| Crystal | System | Theory | Remark | Result |
|---|---|---|---|---|
| amorphous SiO₂ surface at a coverage of 4.1 OH per nm² | surface O atom (bonded to Si, and to Sn of the adsorbate; 0.2 Å below the adsorbate-free surface's top heavy atom; one of 2 alike) beside the adsorbed product of the step O-H* + O-Sn(NMe2)3* → (O)2Sn(NMe2)2* + HNMe2 (earlier: Sn(NMe2)4 binds at O-H and loses NMe2 as HNMe2), adsorbed at an areal density of 0.69/nm² | PBEsol ΔSCF on r²SCAN+rVV10 geometries | its lab check passed, but had no case like this; one small patch, and a learned potential made the glass; the surface is metastable, as it has a lower form; the product may have lower forms | E_B(O 1s) (adsorbate-free surface E_vac = 0, calibrated to one experimental line) 537.45 eV; O 1s binding energy shift relative to the substrate peak -0.71 eV |
| hydroxylated m-HfO₂(1̄11) with terminal and bridging OH coverages of 2.3 and 2.3 nm⁻² | O atom (in C9H24HfN3O3; bonded to O and C, and to Hf of the surface) of the adsorbed product of the step O-Hf(NEtMe)3* + O3 → O-Hf(NEtMe)2(NMeCHMe-OOOH)* (earlier: Hf(NEtMe)4 binds at O-H and loses NEtMe as HNEtMe), adsorbed at an areal density of 0.76/nm² | r²SCAN ΔSCF on r²SCAN+rVV10 geometries | its lab check passed, but had no case like this; the product may have lower forms; less sure, as electrons probably drifted into a level that the hole pulls down | E_B(O 1s) (adsorbate-free surface E_vac = 0, calibrated to one experimental line) 538.25 eV; O 1s binding energy shift relative to the substrate peak 3.05 eV; final-state relaxation term in BE(O 1s) − BE(substrate O 1s) 0.13 eV |
| O-covered Mo(110) (0.50 ML, threefold sites, 2×1) | surface O atom (bonded to 3 Mo, and to Mo of the adsorbate; 0.1 Å above the adsorbate-free surface's top heavy atom) beside reacted MoF6 (split into F4Mo (on Mo and O) and 2 × F (on Mo)), adsorbed at an areal density of 0.89/nm² | PBEsol ΔSCF on r²SCAN+rVV10 geometries | its lab check passed, but had no case like this; other products may be lower | E_B(O 1s) (E_F = 0, calibrated to one experimental line) 531.25 eV |
| hydroxylated α-Al2O3(0001), with 15.3 bridging OH per nm² | surface O atom (bonded to H and Al, and to Al of the adsorbate; accepting an H bond from O, donating an H bond to O; 0.4 Å above the adsorbate-free surface's top heavy atom) beside intact adsorbed AlMe, coverage 0.73 per nm² | PBEsol ΔSCF on r²SCAN+rVV10 geometries | its lab check passed, but had no case like this; at best metastable, as a reacted form is lower; a bond of the surface opens | E_B(O 1s) (adsorbate-free surface E_vac = 0, calibrated to one experimental line) 535.37 eV; O 1s binding energy shift relative to the substrate peak 1.03 eV |
| Ru(0001) slab with an ordered (2×2) overlayer of O adatoms in threefold hcp positions (¼ monolayer) | O atom (in ClMoO2; bonded to Mo) of the adsorbed product of the step MoO2Cl2 → MoO2Cl* + Cl*, adsorbed at an areal density of 0.99/nm² | RPBE ΔSCF on r²SCAN+rVV10 geometries | its lab check passed, but had no case like this; the product may have lower forms | E_B(O 1s) (E_F = 0, calibrated to one experimental line) 529.69 eV |
| TiN(001)–monoclinic HfO₂(010)–TiN(001) sandwich structure | O atom (bonded to 3 Hf at 2.01 to 2.25 Å; 2.8 Å from the defect's centre; 3.0 Å into the monoclinic HfO2(010) from the electrode's outer plane) at a Ti vacancy (in the electrode's outer plane) in a stack | LAK ΔSCF on r²SCAN geometries | atoms' shifts narrowly missed their lab check; one small model of the interface; the stack has a lower, rebuilt form; the oxide's binding energies are probably too high | E_B(O 1s) relative to E_F, calibrated to one measured peak 530.28 eV |